DFT results

| Crystal | Symmetry | System | Theory | Remark | Surface energy [J/m²] |
|---|---|---|---|---|---|
| CsLaIr4Ge2Si2 | P4mm, #99 | (001) slab, differently terminated | r²SCAN | - | 0.49 |
| RbKPbSnBr2Cl4 | P-1, #2 | (100) slab | r2SCAN+rVV10 | - | 0.21 |
| La4Bi2O9 | P1 | (1-11) surface | r²SCAN | - | 0.53 |
| NaLaTi2O6 | Pmn21 | (100) surface | r²SCAN | - | 1.18 |
| NbV2O6 | Pmn21, #31 | (001) slab | r²SCAN | - | 1.12 |
| Na2GeO3 | Cc | (110) surface | r²SCAN | perhaps lowered by a distortion | 0.79 |
| Sc4Zr15N20 | R-3m | (0001) surface | r²SCAN | - | 0.28 |
| Ag4FeIr3(SO4)8 | C2/m, #12 | (11-1) slab | r²SCAN | - | 0.55 |
| HgBe3Te4 | P63mc, #186 | (11-20) slab | r²SCAN | - | 0.25 |
| PrWN3 | R3c, #161 | (11-20) slab, differently terminated | r²SCAN | - | 1.50 |
| LuBi2Cu3O3Se3 | Pmmn, #59 | (302) slab | r²SCAN | - | 0.52 |
| LiZr2N3 | C2/m, #12 | (10-1) slab | r²SCAN | - | 1.20 |
| W2Be3Si | P63/mmc | (0001) surface | r²SCAN | - | 2.43 |
| Mo3Au2Si4 | I4/mmm, #139 | (001) slab | r²SCAN | - | 1.38 |
| NaSr3SbO6 | C2/c | (010) surface | r²SCAN | - | 0.75 |
| Ba2ZnO2Te | P4/mbm, #127 | (001) slab | r²SCAN | may be polar | 1.44 |
| BeZrN2 | P3m1 | (01-11) surface | r²SCAN | may be polar | 1.17 |
| Cs2Na2PbSi11As10P2 | Pm, #6 | (001) slab | r²SCAN | may be polar | 0.31 |
| SrAgAlGe2 | I-4m2 | (001) surface | r²SCAN | - | 0.65 |
| caesium auride | Fm-3m, #225 | (210) slab | r2SCAN+rVV10 | - | 0.24 |
| BaPtAl | P-6m2, #187 | (10-11) slab | r²SCAN | - | 0.63 |
| Nb3Se2 | I4/mmm, #139 | (001) slab | r2SCAN+rVV10 | - | 0.25 |
| SrLaAlTiO6 | R3, #146 | (10-14) slab | r²SCAN | - | 1.44 |
| Cr5Ge3 | Cc, #9 | (110) slab | r²SCAN | - | 1.32 |
| Eu2B2O5 | P21/c, #14 | (21-1) slab | r²SCAN | perhaps lowered by a distortion | 0.39 |
| BaCdSe2 | Pnma, #62 | (212) slab | r²SCAN | - | 0.46 |
| LuMgAlO4 | Pnma | (001) surface | r²SCAN | - | 1.55 |
| ReAlGe | I4mm, #107 | (101) slab | r²SCAN | may be polar | 2.36 |
| BaNi4O8 | R-3m, #166 | (01-12) slab | r²SCAN | - | 0.72 |
| Cs12Ag5BiAuTa5Te20Se4 | F222 | (001) surface | r²SCAN | perhaps lowered by a distortion | 0.10 |
| Be3GePN5 | Pna21, #33 | (100) slab | r²SCAN | - | 2.00 |
| BiCu2O4 | I41/a | (110) surface | GGA-PBEsol | - | 0.89 |